Computed values

DFT-r2SCAN predicts that Cu at the Σ19 (331)[1-10] symmetric tilt grain boundary in fcc Al (1.15 solute atoms per nm²) (remark: this method missed its lab check) has a segregation energy from its most stable site in bulk Al (negative if bound) (most stable site) of -0.35 eV.